TaCuSn₂ (space group P4/nmm) was studied in r2SCAN, where its worst-axis ρ_0λ equals 83.9 ×10⁻¹⁶ Ω m².